a-Al2O3 (7.2 OH/nm²), reaction Mo(cht)(CO)3 → Mo(cht)(CO)2* + CO (Mo(cht)(CO)3 = tricarbonyl(cycloheptatriene)molybdenum) at a full inhibitor layer of acetylacetone (enol) (bound by Hacac + OH* → C5H7O2* + H2O; 3.6 per nm²), in-plane cell area 1.11 nm² by r2SCAN+rVV10 (remark: a surface atom is drawn up, over an unknown barrier; an unconfirmed saddle; one patch of a glass that a learned potential made; the slab has a lower form) -> Mo–O distance between the reacting atoms in the transition state 2.60 Å, Mo–C distance between the reacting atoms in the transition state 2.74 Å